Computed values

At the DFT (PBEsol) level, RePtSb in F4̄3m, No. 216 shows a total magnetic moment per atom of 0.47 Bohr magnetons per atom.
According to DFT (LDA), CrSe2 in P-3m1 (-0.75% biaxial strain in the (0001) plane) has a total magnetic moment per atom of 0.71 Bohr magnetons per atom.
According to DFT (PBEsol), Ta₂CrC₃ in C2/m, No. 12 has a total magnetic moment per atom of 0.30 Bohr magnetons per atom.
According to DFT (r2SCAN), TiV₂NbO₈ in Cmmm, No. 65 (+1.2% isotropic strain within the (100) plane) has a total magnetic moment per atom of 0.25 Bohr magnetons per atom.
According to DFT (r2SCAN), NbReS₄ in P6̄m2, No. 187 has a total magnetic moment per atom of 0.09 Bohr magnetons per atom.
According to PW91, MnFePd₆ in P4/mmm, No. 123 has a total magnetic moment per atom of 1.10 Bohr magnetons per atom.
According to DFT (PBE), Pt₅CoSi₂Ge in Pm, No. 6 has a total magnetic moment per atom of 0.08 Bohr magnetons per atom.
According to DFT (LDA), MnCuZnAl in P4mm (at 12 GPa) has a total magnetic moment per atom of 0.52 Bohr magnetons per atom.
According to PW91, Nd2O3 in P-3m1 has a total magnetic moment per atom of 1.20 Bohr magnetons per atom.
According to DFT (PBE), BiTiAl2O6 in R3 has a total magnetic moment per atom of 0.10 Bohr magnetons per atom.
In the lab, unstrained MnAu2 (tetragonal, I4/mmm) shows a saturation moment per atom of 1.16 μB (in a saturating field, field-induced ferromagnetic state, extrapolated to infinite field and 0 K, magnetization). At the optB86b-vdW level, MnAu2 in I4/mmm (+2.4% biaxial strain in the (001) plane, other dimensions held) shows a total magnetic moment per atom of 1.36 Bohr magnetons per atom.
In experiments on Ni2MnGa (Fm-3m), the saturation moment per atom is 1.04 μB. According to DFT (r2SCAN), cubic Heusler Ni₂MnGa has a total magnetic moment per atom of 1.17 Bohr magnetons per atom.
According to DFT (PBE), Fe₂ZnB₂ in Cmmm, No. 65 has a total magnetic moment per atom of 0.42 Bohr magnetons per atom.
When CoNi (Fm-3m) is measured, the saturation moment per atom is 1.2 μB (extrapolated to 0 K and infinite field, magnetic induction). According to DFT (PBEsol), L10 CoNi has a total magnetic moment per atom of 1.14 Bohr magnetons per atom.
According to DFT (PBEsol), scheelite-type samarium orthoarsenate ([100] axis strained by -3.6%, remaining dimensions unchanged) has a total magnetic moment per atom of 0.83 Bohr magnetons per atom.
At the DFT (r2SCAN) level, CdMnSeTe in Cm, No. 8 (+1.5% axial strain in the [100] direction) shows a total magnetic moment per atom of 0.00 Bohr magnetons per atom.
At the DFT (PBE) level, A-type dipraseodymium trioxide in P3̄m1, No. 164 (+1% isotropic strain within the (101̄0) plane) shows a total magnetic moment per atom of 0.80 Bohr magnetons per atom.
At the DFT (PBE) level, TiNb₃Co₄ in P4/mmm, No. 123 (-2% isotropic strain within the (001) plane) shows a total magnetic moment per atom of 0.74 Bohr magnetons per atom.
At the DFT (PBEsol) level, AgFeO₂ (silver iron oxide) in R3̄m, No. 166 (+1.5% axial strain in the [11̄00] direction) shows a total magnetic moment per atom of 0.26 Bohr magnetons per atom.
According to DFT (PBEsol), ilmenite-type MnSnO3 in R-3 (at 9 GPa) has a total magnetic moment per atom of 0.00 Bohr magnetons per atom.
At the PBE+U level, Li₂NiCuO₄ in Imma, No. 74 shows a total magnetic moment per atom of 0.13 Bohr magnetons per atom.
At the DFT (PBEsol) level, MnFe₂CoNi₈ in Pmm2, No. 25 (+0.8% isotropic strain within the (010) plane) shows a total magnetic moment per atom of 1.31 Bohr magnetons per atom.
At the hybrid DFT (HSE06) level, NaLiCr₂F₈ in Immm, No. 71 shows a total magnetic moment per atom of 0.50 Bohr magnetons per atom.
At the DFT (LDA) level, Fe₂SiO₄ (iron(II) orthosilicate) in I4̄2m, No. 121 (in the Cu₂SiO₄ lattice) shows a total magnetic moment per atom of 1.01 Bohr magnetons per atom.